Calculated properties

| formula | space group | method | electronic density of states near the Fermi level (within about 0.4 eV) [states/eV per atom] |
|---|---|---|---|
| HfO₄W | Pmmm | rSCAN | 0.478 |